Simulation summary

Hf$_2$WSi$_2$Ge (Cmmm, #65); DFT (LDA) (remark: doubtful: it includes the strain energy of another functional's geometry); formation energy per atom -0.34 eV per atom
Lu2Ni2O7 (Fd-3m); DFT-PBEsol; hole effective mass (harmonic mean over directions) 1.499 m_0; Voigt–Reuss–Hill shear modulus 114.1 GPa; E$_{VRH}$ 290.8 GPa; elastic stiffness coefficient c$_{11}$ 353.3 GPa; elastic stiffness coefficient c$_{12}$ 145.0 GPa
Zn5In2Se8 (I-4m2), on the lattice of Zn5In2S8; DFT-r2SCAN; calculated minimum direct band gap 1.829 eV
ZnGa$_2$O$_4$ (zinc gallate) (Cmcm, #63); vdW-DF3-opt1; effective mass of electrons 0.20 m_0
Ni$_2$Se$_3$ (R-3m, #166); PET-OMat-S (machine-learned potential) (remark: doubtful: it includes the strain energy of another functional's geometry); formation energy per atom -0.24 eV per atom
Ag$_2$CdSiS$_2$Se$_2$ (C2, #5), -0.8% strain applied along the [010] axis; r²SCAN+D3(BJ); effective mass of electrons 0.17 m_0
W$_3$S$_2$Se$_2$Te$_2$ (P3m1, #156), (0001)-plane biaxial strain: -2%; r²SCAN+D3(BJ); cell parameter a 3.256 angstrom; c-axis lattice parameter 20.62 angstrom; mass density 9.027 g cm⁻³; average distance from each atom to its closest neighbor 2.544 angstrom; minimum first-shell coordination distance d$_{min}$ of W 2.425 angstrom; maximum first-shell bond length around tungsten 2.686 angstrom
VMoPt$_{14}$ (Imm2, #44); PBEsol+DMFT; largest paramagnetic-state d-shell local moment at long times 0.700 μ_B; largest instantaneous d-shell moment m$_{inst}$ 2.006 μ_B; quasiparticle mass enhancement 1.094
YbFCl (P4/nmm, #129); TASK (remark: doubtful); hole effective mass (harmonic mean over directions) 2.232 m_0
Y$_4$GeBiSe$_2$ (Imma, #74); PET-OMat-S (machine-learned potential); volume 26.6 A^3/atom
CuAuSn$_8$ (C222, #21); DFT-PBEsol; formation energy per atom -0.07 eV per atom
ZrPdSn (Pnma, #62); DFT-PBEsol; near-Fermi-level density of states (DOS, window half-width ≈ 0.4 eV) 0.675 states/eV per atom
Pd$_3$Ag$_2$Bi (Cmmm, #65); DFT-PBEsol; formation energy per atom -0.15 eV per atom
zircon-type scandium vanadate (I4$_1$/amd, #141); DFT-r2SCAN; 50th-percentile optical transition energy 6.852 eV
NbCo (P2/m, #10); DFT-r2SCAN; mean bond length between the Co site and its 12 nearest neighbours 2.695 angstrom
Nb$_2$NiPt (P2/m, #10); MS2; near-Fermi-level density of states (DOS, window half-width ≈ 0.2 eV) 0.953 states/eV per atom